Calculated properties

hexagonal YbPdAs (#189), P = 6 GPa; r2SCAN (remark: doubtful: two programs disagree under PBEsol); D(E) averaged from about 0.2 eV below to about 0.2 eV above E$_F$ 0.469 states/eV per atom
tetragonal MgAl$_3$ (#139), lattice fixed to that of VAl$_3$; SCAN; D(E) averaged from about 0.2 eV below to about 0.2 eV above E$_F$ 0.326 states/eV per atom; average electron speed at the Fermi level 13.18 10⁵ m/s